1. ordered Ga0.8Al0.2As0.2P0.2Sb0.6 in P1, P1 order with 60% unlike pairs: hybrid DFT (HSE06) (remark: doubtful: it includes the strain energy of another functional's geometry) energy per atom referenced to the P1-ordered phase with 80% unlike pairs 1.107 meV per atom